B1 AgCl, starting from the P21/m structure
functional: WC
remark: doubtful: it includes the strain energy of another functional's geometry
relative energy (rocksalt phase = 0): 0.11 meV/atom

NiAs-type MgSe
functional: PBE
relative energy (rocksalt phase = 0): 6.75 meV/atom

zinc-blende ZnO
functional: LDA
relative energy (rocksalt phase = 0): -113.4 meV/atom

galena (PbS), orthorhombic Pmmn starting cell
functional: r2SCAN+SOC
relative energy (rocksalt phase = 0): -0.75 meV/atom

LiI (P6₃mc, No. 186)
functional: PBEsol+SOC
remark: doubtful: it includes the strain energy of another functional's geometry
relative energy (rocksalt phase = 0): 10.46 meV/atom